1. Ru₂AlP in Cmcm, no. 63: DFT-r2SCAN resistivity × MFP, worst axis 23.0 ×10⁻¹⁶ Ω m²
2. strontium monofluoride in Fddd, no. 70: DFT-r2SCAN resistivity × MFP, worst axis 83.5 ×10⁻¹⁶ Ω m²
3. La₅AsSe₄ in I4/mmm, no. 139: r2SCAN+rVV10 resistivity × MFP, worst axis 21.1 ×10⁻¹⁶ Ω m²
4. GdNiAl₄Ge₂ in R3̄m, no. 166: DFT-r2SCAN resistivity × MFP, worst axis 91.4 ×10⁻¹⁶ Ω m²
5. La3Pt2AgIn3 in P-62m: DFT-r2SCAN resistivity × MFP, worst axis 48.3 ×10⁻¹⁶ Ω m²
6. LaCuZnGe₂ in I4̄m2, no. 119: DFT-r2SCAN resistivity × MFP, worst axis 23.9 ×10⁻¹⁶ Ω m²
7. Fe₄RuAl₅ in P4/mmm, no. 123: DFT-r2SCAN resistivity × MFP, worst axis 26.6 ×10⁻¹⁶ Ω m²
8. Mg₄IrAu₂ in R3̄m, no. 166: DFT-r2SCAN resistivity × MFP, worst axis 16.4 ×10⁻¹⁶ Ω m²